DFT results

Task: estimate the LDA result for ordered PbZnS0.5Te1.5 (space group Pm).
Answer: bulk modulus B 45 GPa

Q: What does PET-OMat-S (machine-learned potential) give for Cr5Ta (space group P6/mmm)?
A: The bulk modulus B is 215 GPa.

Q: What does PBEsol give for SnHgS2 (space group R-3m)?
A: The bulk modulus B is 25 GPa.

Task: estimate the PBEsol result for RbNaZn2P2 (space group P-3m1).
Answer: bulk modulus B 42 GPa

Task: estimate the PBEsol result for La2Y3Ta2O12 (space group C2/m).
Answer: bulk modulus B 154 GPa

Q: What does PET-OMAD-S (machine-learned potential) give for lanthanum aluminum platinum germanide (La4Al3PtGe4) (space group C2)?
A: The bulk modulus B is 78 GPa.

Task: estimate the PBEsol result for ZrNbGe2Sb2 (space group P4mm).
Answer: bulk modulus B 122 GPa

Q: What does PET-MAD-S 1.6+D3(BJ) (machine-learned potential) give for In6PAs5 (space group P3m1)?
A: The bulk modulus B is 60 GPa.